Computed values

Al4RuTaTi2 in Pmm2, No. 25, neutral missing Al atom (site 1 of 4), 32-atom supercell, referenced to the pure elements | DFT-HSE06 (remark: doubtful: it includes the strain energy of another functional's geometry) | formation enthalpy 2.80 eV
Ir4YCa in F-43m, No. 216, neutral H in an interstitial position, 24-atom supercell, referenced to the pure elements | DFT-HSE06 (remark: doubtful: it includes the strain energy of another functional's geometry) | formation enthalpy 0.13 eV
Sc3FeC3 in Cmcm, neutral Sc vacancy (site 1 of 2), 28-atom cell, from the pure elements | DFT-PBEsol | formation enthalpy 4.91 eV
SnGaZr4C2 in P-6m2, No. 187, neutral Zr on the Ga site, 32-atom supercell, referenced to the pure elements | DFT-PBEsol | formation enthalpy 1.68 eV
GaIn8Ca2 in P4/mmm, No. 123, neutral C in an interstitial position, 33-atom supercell, referenced to the pure elements | r2SCAN+D3(BJ)-ATM (remark: doubtful: it includes the strain energy of another functional's geometry) | formation enthalpy 2.30 eV
Sr3Al2SnGe in Imm2, neutral Al-on-Sn antisite, 35-atom cell, from the pure elements | DFT-r2SCAN | formation enthalpy 1.19 eV
In2Ga6N7Sb in Pm, neutral In interstitial, 32-atom cell, from the pure elements | PET-MAD-S 1.6 (machine-learned potential) | formation enthalpy 0.29 eV
Pd9ZrHf2 in P4/mmm, No. 123, neutral missing Pd atom (site 2 of 4), 24-atom supercell, referenced to the pure elements | DFT-r2SCAN | formation enthalpy 2.38 eV
Pb4SnSe4Te in Cm, neutral Pb vacancy (site 2 of 4), 30-atom cell, from the pure elements | DFT-r2SCAN | formation enthalpy 1.92 eV
ScGeSe in P4/nmm, No. 129, neutral interstitial Se, 24-atom supercell, referenced to the pure elements | DFT-PBEsol | formation enthalpy 1.60 eV
Al2Zn2MgBa in P-3m1, No. 164, neutral interstitial Zn, 24-atom supercell, referenced to the pure elements | DFT-PBEsol | formation enthalpy 0.64 eV
In2PAs in P3m1, No. 156, neutral missing In atom, 36-atom supercell, referenced to the pure elements | DFT-PBEsol | formation enthalpy 1.40 eV
AlZn2CaSi in I-4m2, No. 119, neutral missing Ca atom, 25-atom supercell, referenced to the pure elements | DFT-PBEsol | formation enthalpy 2.92 eV
Ga6InP7 in Imm2, No. 44, neutral missing P atom (site 4 of 4), 28-atom supercell, referenced to the pure elements | SevenNet-l3i5 (machine-learned potential) | formation enthalpy 1.93 eV
Sn4Ag3MgBa2 in P-4m2, No. 115, neutral Mg on the Ag site (5-fold site), 30-atom supercell, referenced to the pure elements | PET-MAD-S 1.6 (machine-learned potential) | formation enthalpy -0.27 eV
Zn4S2SeTe in P-4m2, No. 115, neutral Se on the Te site, 32-atom supercell, referenced to the pure elements | DFT (LDA) (remark: doubtful: it includes the strain energy of another functional's geometry) | formation enthalpy -0.45 eV